formula & symmetry & method & result \\
\hline
beta-Ta$_2$H & - & r2SCAN+rVV10 & density 15.71 g/cm3; energy above the convex hull of competing phases -18 meV/atom; cohesive energy per atom 6.54 eV atom⁻¹; density of states at the Fermi energy 0.47 per eV per atom \\
KSbP$_2$Se$_6$ & P2$_1$ & r2SCAN+rVV10 & density 4.21 g/cm3; energy above the convex hull of competing phases -26 meV/atom; cohesive energy per atom 3.15 eV atom⁻¹ \\
TlAuO$_2$ & I-42d & PBEsol & density 11.85 g/cm3; density of states at the Fermi energy 0.32 per eV per atom \\
K$_3$BaSbTe & P-6m2 & r2SCAN & density 3.62 g/cm3; energy above the convex hull of competing phases 41 meV/atom; cohesive energy per atom 2.65 eV atom⁻¹ \\